{"formula": "orthorhombic Ba2MgBi2", "sg": "Cmc2_1", "case": "vanadium incorporated on the Mg sublattice", "xc": "r2SCAN+rVV10 with HSE06 band edges", "transition level ε(1+/0) measured from the VBM [eV]": 0.19, "donor ionization energy (1+/0) [eV]": 0.77, "acceptor ionization energy (0/1-) [eV]": 0.94, "transition level ε(0/1-) measured down from the CBM [eV]": 0.01}
{"formula": "rock-salt BaTe", "sg": "Fm-3m", "case": "F on Te's site", "xc": "HSE06", "transition level ε(1+/0) measured from the VBM [eV]": 2.26, "donor ionization energy (1+/0) [eV]": 0.04}
{"formula": "monoclinic Sr2GaGeN", "sg": "P2_1/m", "case": "O_N center", "xc": "HSE06", "transition level ε(1+/0) measured from the VBM [eV]": 0.47, "donor ionization energy (1+/0) [eV]": 0.02}
{"formula": "kesterite Ag2ZnSiSe4", "case": "V_Se center", "xc": "HSE06", "transition level ε(2+/0) measured from the VBM [eV]": 0.66, "transition level ε(2+/0) measured down from the CBM [eV]": 1.31}
{"formula": "Cd4BeS5", "sg": "I-4", "case": "F on S's site, site 8g at 0.08 0.82 0.79", "xc": "r2SCAN with HSE06 band edges", "remark": "further charges may be stable", "transition level ε(1+/1-) measured from the VBM [eV]": 1.93, "transition level ε(1+/1-) measured down from the CBM [eV]": 0.66}
{"formula": "monoclinic ZrO2", "sg": "P21/c", "case": "interstitial Cr", "xc": "r2SCAN with HSE06 band edges", "remark": "further charges may be stable", "transition level ε(2+/1+) measured from the VBM [eV]": 3.53, "transition level ε(2+/1+) measured down from the CBM [eV]": 1.68}
{"formula": "orthorhombic BaAuSF", "sg": "Cmme", "case": "N_S center", "xc": "r2SCAN with HSE06 band edges", "acceptor ionization energy (0/1-) [eV]": 1.27, "transition level ε(0/1-) measured down from the CBM [eV]": 1.08}
{"formula": "tilasite (CaMg(AsO4)F)", "case": "V_As center", "xc": "r2SCAN with HSE06 band edges", "transition level ε(3-/4-) measured from the VBM [eV]": 5.19, "transition level ε(3-/4-) measured down from the CBM [eV]": 1.12, "transition level ε(4-/5-) measured from the VBM [eV]": 5.64, "transition level ε(4-/5-) measured down from the CBM [eV]": 0.68}
{"formula": "LaSeF", "sg": "P63/mmc", "case": "interstitial H", "xc": "DD-RSH-CAM", "transition level ε(1+/1-) measured from the VBM [eV]": 2.42, "transition level ε(1+/1-) measured down from the CBM [eV]": 0.63}
{"formula": "wurtzite gallium nitride", "case": "Sn_Ga–C_Ga center", "xc": "HSE06", "transition level ε(2+/0) measured from the VBM [eV]": 2.17, "transition level ε(2+/0) measured down from the CBM [eV]": 1.03}
{"formula": "La4SiO8", "sg": "Pnma", "case": "C on O's site, site 4c at 0.34 0.25 0.76", "xc": "r2SCAN with HSE06 band edges", "remark": "further charges may be stable", "transition level ε(4+/3+) measured from the VBM [eV]": 2.31, "transition level ε(4+/3+) measured down from the CBM [eV]": 3.40, "transition level ε(3+/0) measured from the VBM [eV]": 2.67, "transition level ε(3+/0) measured down from the CBM [eV]": 3.03, "acceptor ionization energy (0/1-) [eV]": 2.73, "transition level ε(0/1-) measured down from the CBM [eV]": 2.97}
{"formula": "diamond cubic silicon", "sg": "Fd-3m", "case": "Na_i–Zn_Si center", "xc": "r²SCAN", "acceptor ionization energy (0/1-) [eV]": 0.14}
{"formula": "rhombohedral CdAlAsSe", "sg": "R3m", "case": "V_As center", "xc": "DD-RSH-CAM", "remark": "further charges may be stable", "transition level ε(3+/1+) measured from the VBM [eV]": 0.73, "transition level ε(3+/1+) measured down from the CBM [eV]": 1.61, "transition level ε(1+/0) measured from the VBM [eV]": 1.44, "donor ionization energy (1+/0) [eV]": 0.90, "acceptor ionization energy (0/1-) [eV]": 1.75, "transition level ε(0/1-) measured down from the CBM [eV]": 0.59}
{"formula": "triclinic AgC3N2H6S", "sg": "P-1", "case": "O_N center, atomic position 2i: 0.4, 0.26, 0.93", "xc": "HSE06", "transition level ε(1+/0) measured from the VBM [eV]": 2.31, "donor ionization energy (1+/0) [eV]": 2.10, "acceptor ionization energy (0/1-) [eV]": 2.44, "transition level ε(0/1-) measured down from the CBM [eV]": 1.97}
{"formula": "monoclinic InAl2P3", "sg": "Cc", "case": "C_P center, Wyck. 4a, frac. coords. 0.11 0.42 0.37", "xc": "HSE06", "acceptor ionization energy (0/1-) [eV]": 0.07, "transition level ε(0/1-) measured down from the CBM [eV]": 2.25}
{"formula": "MgBeSi2P4", "sg": "I-4", "case": "O on P's site", "xc": "HSE06", "transition level ε(1+/0) measured from the VBM [eV]": 1.30, "donor ionization energy (1+/0) [eV]": 0.68, "acceptor ionization energy (0/1-) [eV]": 1.31, "transition level ε(0/1-) measured down from the CBM [eV]": 0.67}
{"formula": "alpha-cristobalite germanium dioxide", "sg": "P4_12_12", "case": "N_O center", "xc": "r2SCAN with HSE06 band edges", "transition level ε(1+/0) measured from the VBM [eV]": 1.24, "donor ionization energy (1+/0) [eV]": 4.21, "acceptor ionization energy (0/1-) [eV]": 3.48, "transition level ε(0/1-) measured down from the CBM [eV]": 1.97}
{"formula": "h-BN", "sg": "P63/mmc", "case": "C on B's site", "xc": "HSE06", "transition level ε(1+/0) measured from the VBM [eV]": 3.63, "donor ionization energy (1+/0) [eV]": 1.92, "acceptor ionization energy (0/1-) [eV]": 5.39, "transition level ε(0/1-) measured down from the CBM [eV]": 0.16}
{"formula": "quartz-type boron arsenate", "sg": "P3_121", "case": "Be_B center", "xc": "r2SCAN with HSE06 band edges", "remark": "further charges may be stable", "acceptor ionization energy (0/1-) [eV]": 1.99, "transition level ε(0/1-) measured down from the CBM [eV]": 4.58}
{"formula": "2H delafossite copper indium oxide", "case": "N_O center", "xc": "r2SCAN with HSE06 band edges", "remark": "further charges may be stable", "acceptor ionization energy (0/1-) [eV]": 0.65, "transition level ε(0/1-) measured down from the CBM [eV]": 1.04}
{"formula": "Cd3ZnSe4", "sg": "P-43m", "case": "Al on Zn's site", "xc": "HSE06", "transition level ε(1+/0) measured from the VBM [eV]": 1.68, "donor ionization energy (1+/0) [eV]": 0.02}
{"formula": "wurtzite aluminum arsenide", "sg": "P6_3mc", "case": "O_As center", "xc": "DD-RSH-CAM", "transition level ε(1+/0) measured from the VBM [eV]": 1.45, "donor ionization energy (1+/0) [eV]": 1.08, "acceptor ionization energy (0/1-) [eV]": 1.51, "transition level ε(0/1-) measured down from the CBM [eV]": 1.02}
{"formula": "Hg2BeTe3", "sg": "Cmc21", "case": "N on Te's site, site 4a at 0 0.37 0.84", "xc": "r2SCAN+rVV10 with HSE06 band edges", "acceptor ionization energy (0/1-) [eV]": 0.02, "transition level ε(0/1-) measured down from the CBM [eV]": 1.20}
{"formula": "hexagonal silver cobalt oxide", "sg": "P6_3/mmc", "case": "F_O center, 4e (0, 0, 0.09)", "xc": "r2SCAN with HSE06 band edges", "remark": "further charges may be stable", "transition level ε(1+/0) measured from the VBM [eV]": 2.03, "donor ionization energy (1+/0) [eV]": 0.73}